compound, symmetry, system, functional, computed E_gap [eV]
CaAgZn, C2/m, +1.5% biaxial strain in the (001) plane, WC, 0.00